Computed values

According to ωB97X-D3(BJ), the prereaction complex for the ligand exchange MoO2Cl2(g) + In(CH3)3(g) → MoO2(CH3)Cl(g) + In(CH3)2Cl(g) (singlet state) has a r(Mo–Cl) of the scissile bond of 2.23 angstrom, a bond order (Mayer) of the Mo–Cl bond broken on going from reactants to products of 1.04, a r(In–C) of the scissile bond of 2.17 angstrom, a bond order (Mayer) of the In–C bond broken on going from reactants to products of 1.01, a distance between the Mo and C atoms that become bonded in the reaction of 3.65 angstrom and a Mayer bond order (MBO) of the Mo–C bond created during the reaction of 0.04.